Computed values

Task: estimate the r2SCAN result for TaCoSi2 (Cmce, no. 64).
Answer: average volume per atom 13 A^3/atom

Q: What does r2SCAN give for CrTh4O8 (P-4, no. 81)?
A: The average volume per atom is 15 A^3/atom.

Q: What does r2SCAN give for TaNi4CuZn3Ga (R3m)?
A: The average volume per atom is 12 A^3/atom.

Q: What does r²SCAN+rVV10 give for ZnTi2GeS6 (Pmn2_1, no. 31) (nonmagnetic calculation)?
A: The average volume per atom is 21 A^3/atom.

Q: What does r²SCAN+rVV10 give for PdScAlTe5 (P-1, no. 2)?
A: The average volume per atom is 29 A^3/atom.

Task: estimate the r2SCAN result for MnGaSi (P4mm, no. 99).
Answer: average volume per atom 14 A^3/atom

Task: estimate the HSEsol result for K2Nb3Br9 (C2/m, no. 12).
Answer: average volume per atom 30 A^3/atom

Q: What does r2SCAN give for ZrGeO (Cmcm)?
A: The average volume per atom is 15 A^3/atom.